First-principles data

crystal & symmetry & functional & result \\
\hline
Ba$_7$H$_{12}$At$_2$ & P$\bar{6}$, hexagonal & r2SCAN shifted to the HSE06 gap & refractive index perpendicular to the c axis at 589 nm 2.13; index of refraction for c-polarized light (589 nm) 2.11 \\
C$_6$H$_5$CuOS & P2$_1$2$_1$2$_1$, orthorhombic & r2SCAN+rVV10 shifted to the HSE06 gap & refractive index n$_a$ at 589 nm 1.98; n (E ∥ b, λ = 589 nm) 2.06; index of refraction for c-polarized light (589 nm) 2.22 \\
rubidium sodium lead chloride (RbNaPbCl$_6$) & P312, trigonal & r2SCAN+rVV10 shifted to the HSE06 gap & refractive index perpendicular to the c axis at 589 nm 1.79; index of refraction for c-polarized light (589 nm) 1.78 \\
Cs$_2$Li$_2$P$_2$S$_6$ & C2/m, monoclinic & r2SCAN+rVV10 shifted to the HSE06 gap & n (λ = 589 nm, E at 33° to c) 2.01; real part of the refractive index at 589 nm with the electric field 42° off the a axis 2.05; n (E ∥ b, λ = 589 nm) 2.11 \\
Fr2Bi2O5 & P1 & r2SCAN shifted to the HSE06 gap & n(589 nm) nearly ⊥ ab 1.94; real part of the refractive index at 589 nm with the electric field 27° off the a axis 2.06; n(589 nm) at 10° from the b axis 2.10 \\
LiTiMoO4 & Cmcm & r2SCAN+U shifted to the HSE06 gap & refractive index n$_a$ at 589 nm 2.22; n (E ∥ b, λ = 589 nm) 2.37; index of refraction for c-polarized light (589 nm) 2.32 \\
magnesium cadmium oxide (MgCd$_4$O$_5$) & I$\bar{4}$, tetragonal & r2SCAN shifted to the HSE06 gap & refractive index perpendicular to the c axis at 589 nm 2.23; index of refraction for c-polarized light (589 nm) 2.26 \\
CsSnICl$_2$ & P2$_1$/m, monoclinic & r2SCAN+rVV10 shifted to the HSE06 gap & n(589 nm, E ⊥ ab) 1.91; n (E ∥ b, λ = 589 nm) 1.98; refractive index n$_a$ at 589 nm 2.67 \\
Ga$_2$TeSe$_4$ & I4/m, tetragonal & r2SCAN+rVV10 shifted to the HSE06 gap & refractive index perpendicular to the c axis at 589 nm 3.84; index of refraction for c-polarized light (589 nm) 2.86 \\
cesium copper cadmium chloride (Cs$_2$CuCdCl$_6$) & I4/mmm, tetragonal & r2SCAN+rVV10 shifted to the HSE06 gap & refractive index perpendicular to the c axis at 589 nm 2.09; index of refraction for c-polarized light (589 nm) 1.88 \\
Na2Ni2FeO6 & C2/m & r2SCAN+U shifted to the HSE06 gap & n (λ = 589 nm, E at 11° to c) 2.05; real part of the refractive index at 589 nm with the electric field 32° off the a axis 2.55; n (E ∥ b, λ = 589 nm) 2.89 \\
CsSbTeO6 & P312 & r2SCAN shifted to the HSE06 gap & refractive index perpendicular to the c axis at 589 nm 1.75; index of refraction for c-polarized light (589 nm) 1.71 \\